DFT results

PBEsol run on Pt2Ag3, (110) film, about 9 Å thick ({210} on the underlying cubic axes), with Li for the outermost Ag finished: average nearest-neighbor distance = 2.684 Å, geometric thickness (center to center of the outermost atoms) = 7.763 Å, distance from a substituted site to the nearest host atom in the film = 2.634 Å
PBEsol run on SrLaGe4 (I-4m2), (100) surface, 4.5 Å film finished: average nearest-neighbor distance = 2.661 Å, vertical distance between the film's topmost and bottommost nuclei = 2.897 Å, min. internuclear distance = 2.483 Å
HSE06 run on Na2Cu2ZrS4 (C2/m), (010) surface, 7.4 Å film finished: average nearest-neighbor distance = 2.392 Å, vertical distance between the film's topmost and bottommost nuclei = 6.270 Å, min. internuclear distance = 2.210 Å
HSE06 run on MgHg₂SeTe₂ (Cm), (010) face, d_slab = 4.5 Å finished: average nearest-neighbor distance = 2.627 Å, vertical distance between the film's topmost and bottommost nuclei = 2.965 Å, min. internuclear distance = 2.528 Å
r2SCAN run on TiCo₃ (R3̄m), (0001) face, d_slab = 18.4 Å (remark: doubtful) finished: average nearest-neighbor distance = 2.472 Å, vertical distance between the film's topmost and bottommost nuclei = 16.84 Å, min. internuclear distance = 2.411 Å
r2SCAN+rVV10 run on InPbClI₂ (Cmcm), two-dimensional structure, 3-layer finished: average nearest-neighbor distance = 3.065 Å, geometric thickness (center to center of the outermost atoms) = 21.01 Å, average interlayer spacing = 7.470 Å
PBEsol run on WRhNi₆ (I4/mmm), (100) face, d_slab = 5.5 Å finished: average nearest-neighbor distance = 2.416 Å, vertical distance between the film's topmost and bottommost nuclei = 3.693 Å, min. internuclear distance = 2.367 Å
r2SCAN run on LaZr₂Ir₂ (I4/mmm), (100) face, d_slab = 4.5 Å finished: average nearest-neighbor distance = 2.591 Å, vertical distance between the film's topmost and bottommost nuclei = 2.413 Å, min. internuclear distance = 2.467 Å
r2SCAN run on Rb2NiS2 (Immm), (010) surface, 10.7 Å film finished: average nearest-neighbor distance = 2.629 Å, vertical distance between the film's topmost and bottommost nuclei = 9.922 Å, min. internuclear distance = 2.249 Å
HSE06 run on CsLiCu2Br4 (I222), (010) surface, 12.5 Å film finished: average nearest-neighbor distance = 2.484 Å, vertical distance between the film's topmost and bottommost nuclei = 11.42 Å, min. internuclear distance = 2.263 Å
r2SCAN run on Mg₃Ir₂Ag (P4/mmm), (110) face, d_slab = 4.5 Å finished: average nearest-neighbor distance = 2.674 Å, vertical distance between the film's topmost and bottommost nuclei = 3.502 Å, min. internuclear distance = 2.593 Å
r2SCAN run on SrAg₂Te₂ (I4/mmm), (100) face, d_slab = 4.2 Å finished: average nearest-neighbor distance = 2.783 Å, vertical distance between the film's topmost and bottommost nuclei = 3.908 Å, min. internuclear distance = 2.652 Å
PBEsol run on HfZr2Cr2N5 (C2/m), (010) surface, 8.9 Å film finished: average nearest-neighbor distance = 2.111 Å, vertical distance between the film's topmost and bottommost nuclei = 6.714 Å, min. internuclear distance = 2.080 Å
r2SCAN run on Sr₂ZnAl₃ (Cm), (010) face, d_slab = 9.4 Å finished: average nearest-neighbor distance = 2.881 Å, vertical distance between the film's topmost and bottommost nuclei = 7.512 Å, min. internuclear distance = 2.660 Å
r2SCAN run on Y₄ZnGa₃ (Imm2), (100) face, d_slab = 9.9 Å finished: average nearest-neighbor distance = 2.809 Å, vertical distance between the film's topmost and bottommost nuclei = 8.126 Å, min. internuclear distance = 2.540 Å
HSE06+D3 run on ordered MoS₁.₅Te₀.₅ (C2/m), two-dimensional structure, 2-layer finished: average nearest-neighbor distance = 2.432 Å, geometric thickness (center to center of the outermost atoms) = 10.16 Å, average interlayer spacing = 6.929 Å
PBEsol run on CaAg₃Ga₃ (P2₁/m), (010) face, d_slab = 10.9 Å finished: average nearest-neighbor distance = 2.670 Å, vertical distance between the film's topmost and bottommost nuclei = 9.260 Å, min. internuclear distance = 2.543 Å
r2SCAN run on HfZr2C3 (P-3m1), (10-10) surface, 5.7 Å film finished: average nearest-neighbor distance = 2.132 Å, vertical distance between the film's topmost and bottommost nuclei = 4.288 Å, min. internuclear distance = 2.106 Å
r2SCAN run on LuPb₂ (I4/mmm), (110) face, d_slab = 10.9 Å finished: average nearest-neighbor distance = 3.253 Å, vertical distance between the film's topmost and bottommost nuclei = 8.470 Å, min. internuclear distance = 3.218 Å
r2SCAN run on CaAu₂Al (Pnma), (100) face, d_slab = 7.5 Å finished: average nearest-neighbor distance = 2.679 Å, vertical distance between the film's topmost and bottommost nuclei = 6.176 Å, min. internuclear distance = 2.533 Å
HSE06 run on In₂Ga₂STe₅ (Cm), (010) face, d_slab = 6.2 Å finished: average nearest-neighbor distance = 2.544 Å, min. internuclear distance = 2.369 Å
r2SCAN run on ZrInTe (I4/mmm), (100) face, d_slab = 4.0 Å finished: average nearest-neighbor distance = 2.901 Å, vertical distance between the film's topmost and bottommost nuclei = 3.523 Å, min. internuclear distance = 2.884 Å
r2SCAN run on LiLuNiGe (F-43m), (110) surface, 6.5 Å film finished: average nearest-neighbor distance = 2.515 Å, vertical distance between the film's topmost and bottommost nuclei = 7.131 Å, min. internuclear distance = 2.374 Å
r2SCAN run on Mg2HfGa5 (I4/mmm), (100) surface, 8.0 Å film finished: average nearest-neighbor distance = 2.849 Å, vertical distance between the film's topmost and bottommost nuclei = 6.842 Å, min. internuclear distance = 2.773 Å
r2SCAN run on Pt₆Ga₈Ge (R3̄), (101̄1) face, d_slab = 11.8 Å finished: average nearest-neighbor distance = 2.478 Å, vertical distance between the film's topmost and bottommost nuclei = 11.17 Å, min. internuclear distance = 2.455 Å
r2SCAN run on SrNiGe₂ (Cmmm), (100) face, d_slab = 8.3 Å finished: average nearest-neighbor distance = 2.600 Å, vertical distance between the film's topmost and bottommost nuclei = 6.776 Å, min. internuclear distance = 2.329 Å
HSE06 run on ordered Cd₀.₅Zn₀.₅O (Cmc2₁), (010) face, d_slab = 6.3 Å finished: average nearest-neighbor distance = 1.977 Å, vertical distance between the film's topmost and bottommost nuclei = 4.902 Å, min. internuclear distance = 1.915 Å
PBEsol run on Cr₂NbMoN₄ (P3m1), (112̄0) face, d_slab = 7.0 Å finished: average nearest-neighbor distance = 1.974 Å, vertical distance between the film's topmost and bottommost nuclei = 5.579 Å, min. internuclear distance = 1.849 Å
r2SCAN run on Cr12SnSi3 (Fm-3) (remark: doubtful) finished: average nearest-neighbor distance = 2.280 Å
HSE06 run on ordered CdS₀.₆Te₀.₄ (R3m), (112̄0) face, d_slab = 6.4 Å finished: average nearest-neighbor distance = 2.581 Å, vertical distance between the film's topmost and bottommost nuclei = 5.163 Å, min. internuclear distance = 2.465 Å
r2SCAN+D3(BJ) run on NiSeS (R3̄m), two-dimensional structure, 2-layer finished: average nearest-neighbor distance = 2.313 Å, geometric thickness (center to center of the outermost atoms) = 16.91 Å
PBEsol run on niobium subcarbide, film with its surfaces parallel to the (010) planes, approximately 8 Å thick, with Ti on the outermost Nb sites finished: average nearest-neighbor distance = 2.088 Å, geometric thickness (center to center of the outermost atoms) = 6.015 Å, distance from a substituted site to the nearest host atom in the film = 2.029 Å